Simulation summary

compound; symmetry; system; functional; remark; result
α-cristobalite SiO₂(101) surface with 4.9 single silanol groups per nm²; -; "band of the rock of CH3 bonded to N (mixed with the antisymmetric N-C stretch of CH3 bonded to N; the 4th highest in wavenumber of 4 such; one mode per cell) at the reacting site after the step O-H* + SiMe2(NMe2)2 → O-SiMe2(NMe2)* + HNMe2, simulation cell of 1.6 nm²"; r2SCAN+rVV10; the product may have lower forms; participation of the named motion in the band 55 %
interstitial H near the interface of HfO2/SiO2 on Si(001); -; 1.3 Å into the amorphous SiO2 from interface 1, the upper (001) face of Si against SiO2, bonded to 1 Si at charge +1, bonded to 1 Si at charge -1; TASK; "one site in one model; its rebonding leaves an atom further out short of a bond; not converged with the cell's size; the same calculation in HSE06 missed its lab check"; Hubbard U of the defect level, U_eff, with q = 0 as the middle charge state -0.25 eV
otherwise bare InN(101̄0); -; "reaction NH2* → NH* + H* (decomposition of an adsorbed fragment; the group's H moves to a surface N atom that is three or more bonds from its site, and its N atom bonds to a surface In atom that is two bonds from its site) at two bonded surface atoms (In-NH2 and N-H), surface supercell of 1.61 nm²"; RPBE//r2SCAN+rVV10; "r2SCAN+rVV10 missed its lab check on barriers; the surface rearranged as it relaxed"; "energy barrier 1.44 eV; reverse barrier height Eb,rev 1.28 eV"
bilayer of BiTeI (Te-Bi-I from the bottom) in AbC BaC stacking; -; sites labeled bottom to top, uppercase for anions and lowercase for cations; r2SCAN+rVV10; not checked against measurements; "E_VBM − E_vac (top-side vacuum, k at 0.24 of Γ→K) -6.145 eV; proportion of the valence-band-edge state localised in layer 1 from the bottom 7 %; proportion of the valence-band-edge state localised in layer 2 from the bottom 93 %; conduction band minimum at Γ relative to the top vacuum level -4.698 eV; fraction of the CBM state localized on layer 1 from the bottom 90 %; fraction of the CBM state localized on layer 2 from the bottom 10 %"
hexagonal 2H-MoTe₂ (P63/mmc) with Te sites 1% occupied by Br (2.6×10²⁰ dopants/cm³); -; 3D bulk layered phase, charge-neutral ordered dopants, undoped r2SCAN+rVV10 cell, dopant site with only a mirror plane (m), no spin-orbit; r2SCAN on r2SCAN+rVV10 geometries; "not checked against measurements; another form is close in energy, and other methods may prefer it"; "Ec(K) − E_CBM in the undoped host 0.138 eV; change upon doping in the energy offset of the K conduction valley from the CBM -0.012 eV; depth of the valence valley at K below the valence band edge in the undoped host 0.071 eV; Δ depth of the K valence valley below the valence band edge, doped vs. undoped -0.004 eV"
tetragonal (P42/nmc) ZrO₂ co-doped with Y on 3.12% and Gd on 3.12% of the cation sites, with compensating vacancies on 1.56% of the O sites; -; fully relaxed Zr₃₀YGdO₆₃ supercell, one special quasi-random structure; r²SCAN; not checked against measurements; ⟨ε∞⟩ 5.01
4H-SiC; -; substitutional vanadium on the silicon site neighboring interstitial fluorine, 4H polytype, charge +2, on the Si site with 4 C at 1.88 to 1.89 Å, atom: V with 1 F at 1.88 Å, 4 C at 1.92 to 2.05 Å and 3 Si at 2.51 to 2.52 Å, part of the defect; r2SCAN ΔSCF; such values missed their lab check, which had only other elements; "V 2p core-level binding-energy shift relative to vanadium (V) on the Si site at charge +1 0.40 eV; initial-state part of the V 2p shift relative to vanadium (V, which isn't a vacancy) on Si's site at charge +1 0.48 eV; final-state (screening) contribution to the V 2p core-level shift relative to substitutional vanadium (V, not a vacancy) on the Si site at charge +1 -0.08 eV"
the reaction Sc(Me-amd)Cp2* → ScCp2* + Me-amd* on Al/Sc-terminated Al3Sc(111) precovered with 2.0 (Cp) per nm²; -; 2.03 nm² cell, Me-amd: N,N'-dimethylacetamidinate; RPBE//rev-vdW-DF2; "the barrier may be too high, as the path starts above the reactants' lowest state; the layer rearranges into a higher form than its reference, and a lower one may exist; DFT didn't follow the whole path"; TS energy vs. gas-phase reactant 3.83 eV
Si(100)-(2×1), with one Br on each dimer atom; -; one impact of a neutral 50 eV Ar atom, incident at 30° from the normal, on a line that passes 1.79 Å from Br 2.1 Å above the top and 1.40 Å from Si at the top, slab at 0 K; RPBE molecular dynamics; "not checked against measurements; one trajectory, not a mean"; "kinetic energy Ek of Ar after scattering from the surface 1.98 eV; ratio of outgoing to incoming kinetic energy for scattered argon 4.0 %"
cod(ads) + O(ads) → cyclo[CCH₂CH₂CHCHCH₂CH₂CH](ads) + OH(ads) on Rh(100); -; cod: 1,5-cyclooctadiene; RPBE//rev-vdW-DF2; not checked against measurements; energy change of the surface reaction, each species adsorbed on its own -0.35 eV
bare, unpassivated (1̄11) surface of the monoclinic polymorph of ZrO₂; -; intact adsorbed SiHMe3, surface coverage 0.75 nm⁻²; r2SCAN on r2SCAN+rVV10 geometries; at best metastable, as a reacted form is lower; change in vacuum level on adsorption (after minus before) -0.58 eV
amorphous indium gallium zinc oxide with an atomic ratio of In:Ga:Zn = 10:1:1; -; "O atom (bonded to 3 In; 3.33 Å from the defect) at interstitial H (charge -1; as a hydroxyl; nearest metals In at 2.4 Å, In at 2.7 Å, In at 2.8 Å, Ga at 2.9 Å and In at 3.4 Å)"; HSE06 on r2SCAN geometries; "such values missed their lab check; a learned potential made the glass; the structure isn't a minimum in HSE06; it may ionize in a larger cell; metals trap two of the electrons, and in HSE06 such forms are almost never as stable as charge +1; includes a lasting rearrangement of the glass"; ¹⁷O quadrupolar coupling constant C_Q 5.67 MHz
MoI₄ + Zn(C₂H₅)₂ → Mo(C₂H₅)I₃ + Zn(C₂H₅)I TS (ligand exchange, gas phase); -; on the triplet potential energy surface; ωB97X-D3(BJ); -; "r(Zn–I) for the bond being formed 2.85 angstrom; Mayer bond index for the forming Zn-I bond 0.23"
amorphous Al2O3 between TaN(001) electrodes with 4.8 more O per nm²; -; "N vacancy (4.4 Å into the electrode from the electrode's outer plane; nearest its centre are Ta at 1.8 Å, Ta at 1.9 Å and Ta at 2.1 Å) in a stack"; PBEsol on r2SCAN geometries; "atoms' shifts narrowly missed their lab check; one small model of the interface; the stack has a lower, rebuilt form"; "defect-induced ΔEB(N 1s) (initial state, one atom 3.3 Å from the defect center, 3rd highest of 3 distinct values there) -0.19 eV; defect-induced initial-state N 1s binding-energy shift for one atom 3.3 Å from the defect center (2nd highest value among 3 site types at that distance) 0.06 eV; initial-state contribution to the defect-induced N 1s binding-energy shift ΔEB of an individual atom 3.3 Å from the defect center (algebraically largest of 3 distinct shifts at that distance) 0.22 eV"
monoclinic HfO2; P21/c; Nb on Hf's site next to a vacancy of O, charge 0, spin 1/2, on the O site with 4 Hf at a mean 2.20 Å, about C1 symmetry, nucleus: Hf with 7 O at 2.04 to 2.24 Å, 3.4 Å from the atom with the most spin; HSE; "hardly checked against measurements for such a metal; the isotropic part lacks core polarization"; "isotropic hyperfine coupling constant of ¹⁷⁷Hf 13.6 MHz; ¹⁷⁷Hf dipolar HFC A_dip (A∥ = A_iso + 2A_dip) 0.29 MHz"
wurtzite CdS (P63mc) with Cl on 2.78% of the S sites (5.5×10²⁰ cm⁻³); -; periodic array of neutral dopants, at the undoped r2SCAN+rVV10 lattice, no spin-orbit coupling; HSE06 on r2SCAN geometries; not checked against measurements; scattering potential of the dopant for conduction electrons (product of cell volume and r.m.s. matrix element, wave vector change 0.47 Å⁻¹, 0.85 eV from the band edge) 66 eV Å³
Rh interstitial in a-Si₄O₅N₂; -; EF at midgap; DD-PBE0 on r2SCAN geometries; "not checked against measurements; a learned potential made the glass; no lower charge was tried"; energetically favoured charge state 0.00 e
AlGaSSe₂ monolayer of the α-In₂Se₃ structure type, stacked Se-Al-S-Ga-Se upward from the bottom; -; vs. polar structure (tetrahedral metal below), AbCaB phase with octahedral metals and centred middle anion, lattice relaxed separately; GGA-PBEsol; not checked against measurements; energy relative to the polar phase 136.87 meV per 5-atom cell
Ta substituted at the Ni position in non-crystalline Ni₅₀Zr₅₀; -; mean across local environments, one per site; r²SCAN; "not checked against measurements; a learned potential made the glass; only 1 site gave a value; sites were chosen for an easy hop of the host's atom"; "binding energy with an adjacent nickel vacancy, positive when binding is favorable -0.06 eV; activation barrier for a jump into an adjacent vacant Ni site 0.32 eV"
aqueous reaction Si(NH₂)₂(OH)-NHSiH₃ + HF₂⁻ (Si–N scission, SiN_x cluster model); -; 1 extra explicit H2O, 1 M etchant, associative mechanism; ωB97M-V/C-PCM//B3LYP-D4; "this method missed its lab check; the change with temperature is unreliable; probably overstates the barrier, as another protonated group would leave first; with so few waters the barrier may be far off; ωB97M-V's Si-N barriers are far below those from measured etch rates"; log10 of the reaction rate per bond in 1/s from the Eyring equation at 80 °C with 1 M etchant 1.2
ZB GaAs; -; substitutional boron on the gallium site neighboring gallium on the arsenic site (B_Ga–Ga_As), charge -1, spin 1/2, about Cs symmetry, nucleus: As with 4 Ga at 2.45 to 2.46 Å, 4.1 Å from the atom with the most spin, mean of 2 alike; DD-PBE0 on HSE06 geometries; rough, as it's sensitive to the k-mesh; ⁷⁵As NQCC -14.9 MHz
elementary step AlHF₂* → AlHF* + F* at the Al/Ru-terminated (110) surface of RuAl; -; -; RPBE//rev-vdW-DF2; the top lies below the separated reactants or products; "reaction barrier measured from the adsorbed reactant 0.51 eV; TS energy vs. gas-phase reactant -1.57 eV"
Ir(acac)(CO)₂ on Ir(211) pre-covered with 2.2 B atoms per nm²; -; 1.82 nm² cell, acac: acetylacetonate; optB88-vdW//rev-vdW-DF2; "the same calculation in rev-vdW-DF2 missed its lab check on clean surfaces; it binds differently on the clean surface"; ΔΔE_ads vs. clean surface (positive = weaker binding) 0.70 eV
amorphous indium gallium zinc oxide with an atomic ratio of In:Ga:Zn = 2:1:2; -; "O atom (bonded to 2 In and 1 Zn; 3.69 Å from the defect) at an O vacancy (charge +2; the missing O was bonded to 3 In and 1 Zn; nearest metals Zn at 2.0 Å, In at 2.2 Å, In at 2.6 Å, Zn at 2.8 Å and In at 3.2 Å)"; HSE06 on r2SCAN geometries; "such values missed their lab check; a learned potential made the glass; the sign means little, as η is near 1"; ¹⁷O quadrupolar coupling constant C_Q -4.10 MHz
hydroxylated α-Al₂O₃(0001) surface with 15.3 bridging OH groups per nm²; -; "band of the symmetric Si-O stretch of O bonded to C and Si (mixed with the skeletal bend at Si bonded to C and three O; the higher in wavenumber of 2 such; one mode per cell) at the reacting site after the step O-H* + SiPh(OMe)3 → O-SiPh(OMe)2* + MeOH, simulation cell of 1.4 nm²"; r2SCAN+rVV10; "not checked against measurements; the product may have lower forms"; surface-normal component of the infrared intensity per cell 5.6 km/mol
the reaction 2 WOCl4(g) + 3/2 Si2H6(g) → W(s) + WO2Cl2(g) + 3 SiCl2(g) + 9/2 H2(g); -; -; ωB97M-V with measured sublimation enthalpies; this method missed its lab check; enthalpy change of the reaction at 298 K -0.27 eV
protolytic ligand substitution of InF₃(g) with CH₃C(O)OH(g) that produces In(CH₃C(O)O)F₂(g) and releases HF(g); -; -; transition-state theory with Eckart tunneling on PW6B95-D3(BJ)//ωB97X-D3(BJ); "the same calculation in ωB97M-V missed its lab check on rates; in ωB97M-V at 300 °C it's limited by collisions, so only an upper bound; overstated, as the saddle lies below the reactants"; "log10 k at 100 °C (high-pressure limit, k in cm³ molecule⁻¹ s⁻¹) -9.5; log10 k at 200 °C (high-pressure limit, k in cm³ molecule⁻¹ s⁻¹) -9.4; log10 k at 300 °C (high-pressure limit, k in cm³ molecule⁻¹ s⁻¹) -9.4; log10 k at 400 °C (high-pressure limit, k in cm³ molecule⁻¹ s⁻¹) -9.4"
interstitial O atom near the interface of a SiO₂ layer on Si(110); -; 0.9 Å into the amorphous SiO2 from interface 2, bonded to 2 Si at charge 0; HSE; "one site in one model; the defect moves or rebonds away from this site"; "integrated spin density in charge state 0 0.00 Bohr magnetons; shortest bond length of the O atom, to Si, charge state 0 1.620 angstrom; IAO charge on the oxygen atom (q = 0) -0.90 e"
the aqueous cleavage of the Si-N bond of Si(NH2)2(OH)-NHSiH3 (a cluster model of silicon nitride) by water; -; 4 further explicit waters, in pure water, associative path; ωB97M-V/SMD//B3LYP-D4; "this method missed its lab check; ωB97M-V's Si-N barriers are far below those from measured etch rates"; "in vacuo electronic energy contribution to the free energy of activation at 25 °C 57.5 kJ mol⁻¹; implicit solvation contribution to the free energy barrier at 25 °C -60.5 kJ mol⁻¹; zero-point energy contribution to the Gibbs free energy of activation at 25 °C 7.6 kJ mol⁻¹; ΔH‡_thermal (25 °C, excl. ZPE) -5.6 kJ mol⁻¹; -TΔS term in the Gibbs free energy barrier at 25 °C 59.3 kJ mol⁻¹"
perovskite SrZrO3 with 1 La for Sr and 1 N for O in 8 formula units; -; lowest arrangement found, stress-free, space group Pm, pseudocubic axes a ≤ b ≤ c; r2SCAN+rVV10; "not checked against measurements; the cell is polar, so this may be a frozen ferroelectric's response; includes local shifts around the defects"; polarization estimated from nominal ionic charges 1.5 μC cm⁻²
SiO₂ on strain-free, (001)-oriented Si₀.₇₅Ge₀.₂₅; -; "O atom (bonded to 2 Si at 1.62 to 1.68 Å with an angle of 116°; 3.0 Å from the defect's centre; 0.4 Å into the amorphous SiO2 from the interface) at a Ge dangling bond (backed by two Si and one Ge) (charge 0; spin moment 1 μB; 1.4 Å into the Si0.75Ge0.25 from the interface) in a stack"; r2SCAN ΔSCF on HSE06 geometries; "atoms' shifts narrowly missed their lab check; one small model of the interface; the alloy is an ordered stand-in; the mean of any spin-split line"; O 1s core-electron binding energy shift (ΔCEBE), zeroed at the interior average of the amorphous SiO₂ film without the defect -1.41 eV
a-HfO₂/1L-WSe₂ heterostructure; -; "Hf atom (bonded to 7 O at 2.05 to 2.54 Å and 1 F at 2.08 Å; bonded to the added F; 3.0 Å into the amorphous HfO2 from the interface) at an O dangling bond (backed by two Hf) with F in place of the O (charge 0; 1.4 Å into the amorphous HfO2 from the interface) in a stack"; HSE06 on HSE06+D3(BJ) geometries; one small model of the interface; ground-state IAO charge of Hf 1.64 e